Simulation summary

Crystal	Symmetry	System	Theory	Remark	Total magnetic moment per atom [μB per atom]
Co$_{2}$Cu$_{3}$In$_{5}$	P3m1	12 GPa	DFT-r2SCAN	-	0.24
YFe2Ge2	I4/mmm	+0.75% biaxial strain in the (001) plane	DFT-r2SCAN	doubtful: it relaxed to a cell whose proportions differ from the given one's by over 8%	1.06
IrCoZn2	P4/mmm	-	DFT-PBEsol	doubtful: it relaxed to a cell whose proportions differ from the given one's by over 8%	0.23
Cu$_{6}$MnO$_{8}$	Fm-3m	-	vdW-DF2	-	0.13